[r2SCAN] orthorhombic Co₃RuY₃ (space group #63), Ru-99 Moessbauer spectrometry: isomer shift against Ru metal (Ru) = 0.08 mm/s, quadrupole coupling (Ru) = -0.55 mm/s, field gradient Vzz (Ru) = -7.12 ×10²¹ V/m², field gradient's asymmetry (Ru) = 0.29
[r2SCAN] La6RuIr2 (space group P21/c), 99Ru Mössbauer spectrum: isomer shift against Ru metal (Ru) = 0.42 mm/s, quadrupole coupling (Ru) = -0.27 mm/s, field gradient Vzz (Ru) = -3.52 ×10²¹ V/m², field gradient's asymmetry (Ru) = 0.36
[r2SCAN] La2CoRuSi2 (space group P-4m2), 99Ru Mössbauer spectrum: isomer shift against Ru metal (Ru) = -0.15 mm/s, quadrupole coupling (Ru) = -0.09 mm/s, field gradient Vzz (Ru) = -1.12 ×10²¹ V/m², field gradient's asymmetry (Ru) = 0.00
[r2SCAN] orthorhombic CsF₆RuZn (space group #74), Ru-99 Moessbauer spectrometry: isomer shift against Ru metal (Ru) = -0.77 mm/s, quadrupole coupling (Ru) = -1.64 mm/s, field gradient Vzz (Ru) = -21.2 ×10²¹ V/m², field gradient's asymmetry (Ru) = 0.18
[r2SCAN] cubic In₁₂La₄Ru (space group #229), Ru-99 Moessbauer spectrometry: isomer shift against Ru metal (Ru) = -0.67 mm/s, quadrupole coupling (Ru) = 0.00 mm/s
[r2SCAN] RuIr5Ga4 (space group P4/mmm), 99Ru Mössbauer spectrum: isomer shift against Ru metal (Ru) = -0.23 mm/s, quadrupole coupling (Ru) = -0.43 mm/s, field gradient Vzz (Ru) = -5.55 ×10²¹ V/m², field gradient's asymmetry (Ru) = 0.00
[r2SCAN] monoclinic La₈Pt₂RhRu (space group #10), Ru-99 Moessbauer spectrometry: isomer shift against Ru metal (Ru) = 0.41 mm/s, quadrupole coupling (Ru) = 0.60 mm/s, field gradient Vzz (Ru) = 7.69 ×10²¹ V/m², field gradient's asymmetry (Ru) = 1
[r2SCAN] BaRu4Ge4 (space group I4/m), 99Ru Mössbauer spectrum: isomer shift against Ru metal (Ru) = -0.42 mm/s, quadrupole coupling (Ru) = 0.45 mm/s, field gradient Vzz (Ru) = 5.82 ×10²¹ V/m², field gradient's asymmetry (Ru) = 0.12